* GaAl₅P₅As (Pmm2), +2.25% shear strain between [001] and [010]: PET-OMAD-S (machine-learned potential) energy relative to the unstrained cell 1.736 meV/atom, shear stress 1.205 GPa